Simulation summary

- TaNO in #12: MACE-MPA-0+D3(BJ) (machine-learned potential) formation energy from the elements -2.04 eV per atom
- CoRuSi in #189, Sb substitutional on Si (Sb_Si) (next to 3 Co, 6 Ru and 2 Si), substitution level 1/9: DFT-PBEsol a 6.804 angstrom, c lattice constant 2.776 angstrom, average distance from the impurity site to the 11 nearest atoms 2.609 angstrom, volume change per atom 3.108 %